Computed values

We ran r²SCAN on a Zn atom (bonded to 4 O at 1.93 to 2.03 Å) in non-crystalline Ga-Zn oxide of metal composition Ga:Zn = 1:5 (defect-free, quenched sample 7) (remark: such values missed their lab check; a learned potential made the glass) and found that its ⁶⁷Zn quadrupole coupling constant (C_Q) is 14.4 MHz and its quadrupolar asymmetry parameter η_Q is 0.28.